Task: estimate the r²SCAN+D3(BJ)-ATM result for a bismuth-for-tin substitution in HfPd9Sn2 [P4/mmm, tetragonal] (1 in 4).
Answer: substitution energy 1.19 eV

Q: What does DFT (r2SCAN) give for CdMo11Ir4 [P1] (middle pair)?
A: The mean density of states in a window of roughly ±0.4 eV centred on EF is 0.894 states/eV per atom and the defect pairing energy (negative when pairing is favourable) is 0.097 eV.

Task: estimate the r²SCAN+D4 result for a (11-20) slab of LuLaO2 [R-3m, rhombohedral] (10.1 Å film).
Answer: mean density of states in a window of roughly ±0.2 eV centred on EF 0.414 states/eV per atom

Task: estimate the hybrid DFT (HSE06) result for As substituting for P (site 1 of 3) in Ca2Ir3RhP4 [C222] (1 in 12).
Answer: substitution energy 0.85 eV

Experimentally, Mg2GeO4 (spinel, Fd-3m) has an optical gap of 5.1 eV (film, spectroscopic ellipsometry).
Task: estimate the GW (G₀W₀@r²SCAN) result for a titanium-for-germanium substitution in Mg2GeO4 (magnesium orthogermanate) [Imma, orthorhombic] (1 in 4).
Answer: calculated widest band gap in the vicinity of the Fermi level 5.597 eV and calculated HOMO-LUMO energy gap ΔEHL 5.597 eV

Q: What does DFT-PBEsol give for Nb3Te4 [P6_3/m, hexagonal]?
A: The mean density of states in a window of roughly ±0.4 eV centred on EF is 0.429 states/eV per atom.

Task: estimate the DFT-PBEsol result for a nickel-for-silicon substitution in wurtzite-derived zinc silicon nitride (1 in 8).
Answer: calculated widest band gap in the vicinity of the Fermi level 1.814 eV and calculated HOMO-LUMO energy gap ΔEHL 0.000 eV

Q: What does DFT-PBEsol give for the (10-10) surface of YScO2 [R-3m] (10.2 Å film)?
A: The WF is 3.06 eV.